First-principles data

Rb2Te5 (C2/m), neutral point defect Rb_{i}, 28-site supercell, μ_Rb at the Rb-rich limit
functional: PBEsol
remark: doubtful
formation energy: -0.03 eV

Pd3Ag2Sn (Cmmm)
functional: HSE06
density of states within about 0.2 eV of the Fermi level: 0.208 states/eV per atom

HfGe2BiO8, (100) film, about 10 Å thick, with Se for the outermost O
functional: vdW-DF2
remark: doubtful
density of states within about 0.2 eV of the Fermi level: 0.143 states/eV per atom

wolframite-type ScNbO4 (P2/c), point defect Ba_{Nb}, 1 of 4 replaced
functional: PBEsol
remark: doubtful
net spin moment of the cell: 3 μB

Au2Ag(100) surface (Pnma), 5.8 Å thin film
functional: LDA
density of states within about 0.2 eV of the Fermi level: 0.311 states/eV per atom

TaW2Mo (Immm), neutral point defect V_{Ta}, relative to the pure elements, supercell of 36 atoms
functional: PBEsol
formation energy: 4.68 eV

HfZrO2 (P321)
functional: r2SCAN
volume: 12.7 Å³ per atom

InGaSe3 (P21/m)
functional: LDA
hole mass (harmonic mean over directions): 0.573 m_e

La2NSeF (C2/m), (110) surface, 11.4 Å film
functional: r2SCAN
surface energy: 0.92 J/m²

Ba4Ta2O9 (P63/m), point defect Cd_{Ta}, 1 of 4 replaced
functional: PBEsol+SOC
net spin moment of the cell: 2.996 μB
largest spin moment on one atom: 0.501 μB
largest orbital moment on one atom, in size: 0.024 μB

Fr4TeO5 (I4), point defect Nb_{Te}, 1 of 4 replaced
functional: r²SCAN+D3(BJ)-ATM
net spin moment of the cell: 1 μB

α-ZrI2, 2D sheet, number of layers: 1
functional: rVV10
mean electron effective mass: 0.64 electron masses

MgS2(001) surface (Pa-3), 12.1 Å thin film
functional: HSE06
ionization potential: 6.20 eV

Pb2Sn4S3Se3(110) surface (P2/m), 7.2 Å thin film
functional: PET-OMat-S (machine-learned potential)
surface energy: 0.24 J/m²

LiTl4F5 (I4/m), point defect O_{F} (2-fold site), 1 of 15 replaced
functional: r2SCAN
computed widest gap near the Fermi level: 2.265 eV
computed gap between filled and empty levels: 0.000 eV

BaCuO2 (P4/mmm), neutral Cu vacancy, 32-atom cell, from the pure elements
functional: r2SCAN
formation energy: 1.36 eV